compound & space group & case & method & energy relative to the P$\bar{3}$m1 ordering with 33% unlike pairs [meV/atom] \\
\hline
BaSn$_{2}$Te$_{3}$ & P$\bar{3}$m1 & ordered, space group P$\bar{3}$m1, 17% unlike pairs & PET-OMAD-S (machine-learned potential) & -15.48 \\